r2SCAN ΔSCF run on amorphous layers of HfO2 and SiO2 between TiN(001) contacts with 1.7 × 10¹⁴ cm⁻² of additional oxygen, Ti atom (bonded to 1 C at 1.87 Å and 5 N at 2.11 to 2.35 Å; bonded to the added C; in the electrode's outer plane against the amorphous HfO2) at C on O's site (2.1 Å into the amorphous HfO2 from the electrode's outer plane) in a stack (remark: atoms' shifts narrowly missed their lab check; one small model of the interface; includes a wider rearrangement of the stack) finished: core-level Ti 2p binding-energy shift (relative to the same atom without the defect) = -0.28 eV
r2SCAN ΔSCF run on TiN(001)/amorphous HfO2/TiN(001) with an excess of 5.2 O atoms nm⁻², Ti atom (bonded to 5 O at 1.86 to 2.17 Å and 1 N at 2.24 Å; 4.7 Å from the defect's centre; 2.2 Å into the amorphous HfO2 from the electrode's outer plane) at F on N's site (in the electrode's outer plane) in a stack (remark: atoms' shifts narrowly missed their lab check; one small model of the interface; the stack has a lower, rebuilt form; includes a wider rearrangement of the stack; atoms move off their sites; a final state screened by an electron from the metal, up to 1 eV under the poorly screened one) finished: core-level Ti 2p binding-energy shift (relative to the same atom without the defect) = 0.47 eV
PBEsol ΔSCF on r2SCAN geometries run on rutile titanium(IV) oxide, nearest-neighbor H_i–H_i pair, charge +2, atom: Ti with 6 O at 1.83 to 2.15 Å, 2.4 Å from the defect (remark: such values missed their lab check, which had only other elements) finished: core-level Ti 2p binding-energy shift (relative to the perfect crystal) = -0.11 eV
r2SCAN ΔSCF run on tetragonal strontium titanium trioxide [#140], W_Ti defect, charge +2, atom: Ti with 6 O at 1.93 to 1.98 Å, 5.5 Å from the defect (remark: such values missed their lab check, which had only other elements) finished: core-level Ti 2p binding-energy shift (relative to the perfect crystal) = 0.06 eV, initial-state part of the Ti 2p shift (relative to the perfect crystal) = 0.04 eV, final-state (screening) part of the Ti 2p shift (relative to the perfect crystal) = 0.02 eV
r2SCAN ΔSCF run on TiN(001)/monoclinic ZrO2(010)/TiN(001) capacitor with excess oxygen (5.5 atoms/nm²), Ti atom (bonded to 5 N at 1.96 to 2.16 Å and 1 O at 2.16 Å; bonded to the added O; 2.2 Å into the electrode from the electrode's outer plane) at O on N's site (4.3 Å into the electrode from the electrode's outer plane) in a stack (remark: atoms' shifts narrowly missed their lab check; one small model of the interface) finished: core-level Ti 2p binding-energy shift (relative to the same atom without the defect) = 0.11 eV
HSE06 ΔSCF on r2SCAN geometries run on m-hafnium(IV) oxide, nearest-neighbor O_i–Ti_Hf pair, charge +2, atom: Ti with 8 O at 1.92 to 2.24 Å, part of the defect (remark: such values missed their lab check, which had only other elements) finished: core-level Ti 2p binding-energy shift (relative to Ti on Hf's site at charge 0) = 0.71 eV